Computed values

crystal & system & method & remark & result \\
\hline
cluster of 4 rhenium atoms on a silanized, (101)-oriented α-cristobalite SiO₂ substrate with 2.4 trimethylsilyloxy and 2.4 OH groups per square nanometre & lowest form found, unreacted with the surface & rev-vdW-DF2 & the same calculation in r2SCAN+rVV10 missed its lab check; an atom lies within the surface; may include a change of the surface itself; rests on an intact structure that is metastable against reacting with the surface & binding energy per atom against isolated adatoms (positive if bound) 3.59 eV \\
a 5-atom Re cluster on bare cubic TaN(100), distorted & lowest form found, unreacted with the surface & RPBE & the same calculation in r2SCAN+rVV10 missed its lab check; rests on an intact structure that is metastable against reacting with the surface; a soft, vacancy-free slab, unlike the real crystal & binding energy per atom against isolated adatoms (positive if bound) 1.64 eV; energy to detach one atom as an isolated adatom 3.00 eV; energy per atom relative to the bulk metal 1.90 eV; binding energy per atom against free atoms (positive if bound) 5.15 eV; energy to split into adsorbed clusters of 3 and 2 atoms 3.79 eV \\
a 3-atom Re cluster on Si(100)-(2×1), with one H on each dimer atom & lowest form found, including any reaction with the surface & rev-vdW-DF2 & the same calculation in r2SCAN+rVV10 missed its lab check; an atom lies within the surface; may include a change of the surface itself; it reacts with the surface, and a lower structure may well be missing & binding energy per atom against isolated adatoms (positive if bound) 0.72 eV \\
bismuth cluster (n = 3) on a bare InP(110) substrate & lowest form found, unreacted with the surface & rev-vdW-DF2 & the same calculation in r2SCAN+rVV10 missed its lab check & binding energy per atom against isolated adatoms (positive if bound) 0.43 eV; energy to detach one atom as an isolated adatom 0.80 eV; binding energy per atom against free atoms (positive if bound) 2.54 eV \\